compound & system & method & remark & change in the ferromagnetic slab's spin magnetic moment on monolayer formation [μB per molecule] \\
\hline
pristine Co(0001) & ordered monolayer of the phosphonic acid C12H11O3P (R-PO(OH)2 → RPO3H* + ½ H2, R = biphenyl-4-yl), 3.17 molecules per nm², 1 per cell & BEEF-vdW on rev-vdW-DF2 geometries & not checked against measurements; uncertain by about 0.2 μB & 0.1 \\
pristine Ni(111) & ordered monolayer of the phosphonic acid C8H19O3P (R-PO(OH)2 → RPO3H* + ½ H2, R = octyl), 4.81 molecules per nm², 1 per cell & r2SCAN+rVV10 on rev-vdW-DF2 geometries & not checked against measurements; uncertain by about 0.2 μB & 0.1 \\